Computed values

| formula | symmetry | system | lab value | method | remark | result |
|---|---|---|---|---|---|---|
| half-Heusler HfPtGe | - | - | - | PBE | doubtful | static dielectric constant 21.1 |
| MoReS$_3$Te | P3m1, No. 156 | - | - | PBE+D3(BJ) | - | D(E) averaged from about 0.2 eV below to about 0.2 eV above E$_F$ 0.352 states/eV per atom |
| ScSi$_2$TaO$_8$ | I-4m2, No. 119 | uniaxial strain ∥ [001]: +2%, transverse dimensions constant | - | optB86b-vdW | - | calculated band gap 3.44 eV |
| Pt$_2$PdCoSi$_4$ | Pm, No. 6 | - | - | PET-OMat-S (machine-learned potential) | without LO-TO splitting | maximum zone-center phonon frequency (no LO-TO splitting) 434 cm^-1 |
| NbReS$_4$ | - | two-dimensional crystal | - | PBEsol | - | CBM depth below vacuum 4.59 eV |
| GaAl3PSb3 | Cm | - | - | PBEsol | - | length of lattice vector a 14.01 angstrom; unit-cell edge length b 4.227 angstrom; c-axis lattice parameter 7.329 angstrom; calculated density 4.250 g/cm³; mean nearest-neighbour distance 2.519 angstrom; lattice angle β of the conventional cell 100.1 degrees |
| SrIr2 | Fd-3m | - | - | SCAN | - | D(E) averaged from about 0.2 eV below to about 0.2 eV above E$_F$ 1.072 states/eV per atom |
| CdHf$_5$ | P-62m, No. 189 | - | - | SevenNet-0 (machine-learned potential) | - | volume 22.1 Å3/atom |
| NiAl | P4/nmm | on the lattice of NiCu | - | PBEsol | - | D(E) averaged from about 0.2 eV below to about 0.2 eV above E$_F$ 0.498 states/eV per atom; mean Fermi speed 5.333 10⁵ m/s; ħω_p (directional average) 6.524 eV; intraband plasma energy for polarisation parallel to the basal plane 6.978 eV; free-carrier plasma energy in the c direction 5.505 eV; bulk resistivity × MFP, directional mean 7.118 10⁻¹⁶ Ω m² |
| Mo$_2$S$_2$SeTe | P3m1, No. 156 | - | - | rVV10 | - | length of lattice vector a 3.343 angstrom; c-axis lattice parameter 13.08 angstrom; calculated density 6.069 g/cm³; mean nearest-neighbour distance 2.521 angstrom; d$_{min}$(Se–first shell) 2.574 angstrom; longest Se bond length in the first coordination shell 2.574 angstrom |
| Ga$_4$SeS$_3$ | P-3m1, No. 164 | P-3m1 ordering, 17% unlike pairs | - | HSE06@PBE | - | calculated band gap 2.05 eV |
| SnZnS$_2$ | P-6m2, No. 187 | at a pressure of 1.5 GPa | - | LDA | doubtful: the gap is so narrow that the bands may be crossed or inverted | calculated band gap 0.13 eV |
| Cd4S2SeTe | R3m | +2% biaxial strain in the (0001) plane | - | PBEsol | - | volume 28.5 Å3/atom |
| KLi$_3$H$_8$N$_4$ | I-4, No. 82 | - | - | LDA | doubtful | m$_h$* (harmonic average over directions) 5.046 m_0 |
| LuFe$_6$Ge$_3$Si$_3$ | P-6m2, No. 187 | +1.6% uniaxial deformation along [0001] | - | vdW-DF-C09 | - | magnetic moment 0.57 μ_B/atom |
| anhydrous magnesium chloride (MgCl$_2$) | - | two-dimensional crystal | - | PBE+D3(BJ) | - | m$_h$* (harmonic average over directions) 0.948 m_0; mean 2D Young's modulus 39.57 N/m |
| HgZnSTe | P3m1, No. 156 | - | - | LDA | - | volume 25.8 Å3/atom |
| TiMoSe$_2$S$_2$ | P-6m2, No. 187 | - | - | r2SCAN | doubtful: it includes the strain energy of another functional's geometry | enthalpy of formation -1.00 eV/atom |
| cubic caesium tin bromide | Pm-3m, No. 221 | under biaxial strain of +2.4% in the (111) plane | - | WC | - | calculated band gap 0.18 eV |
| Ga5AlN6 | P31m | -0.75% biaxial strain in the (0001) plane | - | PBE | - | energy relative to the unstrained structure 1.719 meV atom⁻¹; avg. in-plane stress (+ = tension) -3.158 GPa |
| wurtzite AlAs | P63mc | - | AlAs (zincblende, F-43m): smallest direct gap = 3.14 eV (300 K, transmission) | RPBE+D3 | - | calculated minimum direct band gap 1.815 eV |
| VWN2 | Imm2 | -1% uniaxial strain along [100] | - | PET-MAD-S 1.6 (machine-learned potential) | - | energy relative to the unstrained structure 1.349 meV atom⁻¹; stress along the uniaxial loading direction (positive for tension) -4.650 GPa |
| PbAlAsSe | P4/mmm, No. 123 | - | - | r2SCAN | - | D(E) averaged from about 0.2 eV below to about 0.2 eV above E$_F$ 0.212 states/eV per atom; mean Fermi speed 10.72 10⁵ m/s |
| Sc$_2$InAlN$_4$ | P2/m, No. 10 | - | - | PBE | - | enthalpy of formation -1.07 eV/atom |